Computed values

According to EAM (force field), D019 titanium trialuminide has a volume of 17.3 A^3/atom.